Calculated properties

In3P2Sb (I-4m2, tetragonal) | r²SCAN | elastic constant C44 36.71 GPa | Poisson's ratio (Hill average) 0.287 | longitudinal speed of sound in a polycrystal 4.360 km/s | transverse speed of sound in a polycrystal 2.382 km/s | elastic Debye temperature 258.4 K
3C-silicon carbide(110) surface, 6.2 Å film with H-terminated surfaces | PBEsol+D3 | ionization potential 5.08 eV
Cr2SbTe(11-20) surface (P-6m2, hexagonal), 6.0 Å thick | LDA | work function 4.64 eV
Pb3Sn2Se2Te3 (Imm2), (010) surface, 9.4 Å film | HSE | ionization potential 4.38 eV
Ag3Al4 (I4/mmm) | EAM (force field) | elastic constant C44 36.96 GPa | Poisson's ratio (Hill average) 0.356
orthorhombic cesium lead bromide | GGA-PBEsol | lattice constant a 9.677 Å | lattice constant b 4.543 Å | lattice constant c 16.64 Å | density 5.263 g/cm³ | mean distance to the nearest neighbour 3.084 Å | shortest distance between two atoms 2.857 Å [measured: a = 5.874 Å (perovskite, on the paper's own axes), density 4.86 g/cm³ (orthorhombic)]
B2 NiMn (Pm-3m) | GGA-PBEsol | density of states within about 0.4 eV of the Fermi level 0.801 states/eV per atom | spin polarisation near the Fermi level -39.38 % | largest spin moment on one atom 3.328 μB
ZrSSe (P3m1) | HSE06@PBE | calculated widest gap near the Fermi level 1.366 eV | calculated gap between filled and empty levels 1.366 eV [measured: ZrSSe (P-3m1): band gap 1.46 eV (single crystal, n-type, approximate)]
IGZO (InGaZnO4) (R3m, rhombohedral), Cd(Ga) defect, substitution level 1/4 | GGA-PBEsol | net spin moment of the cell 0.956 μB | largest spin moment on one atom 0.205 μB
HfZr3Se8 (P-3m1), sheet, 3 layers | PBE+D3(BJ) | ionization potential 5.49 eV
L10 CoPt (P4/mmm), (110) surface, 9.4 Å film | GGA-PBEsol | magnetic moment 1.14 μB/atom
ordered Ge0.75Si0.25 (Cm, monoclinic), neutral Va(Si) defect (site 1 of 3), 36-site supercell, μ_Ge at the Ge-rich limit | MACE-MPA-0 (machine-learned potential) | formation energy 2.07 eV